Computed values

NiAl (space group Pm-3m), Mo migration by the vacancy mechanism, on Ni's site, paired with a vacancy of Ni | DFT (r2SCAN) (remark: not checked against measurements) | impurity–vacancy binding energy (positive if attractive): 0.11 eV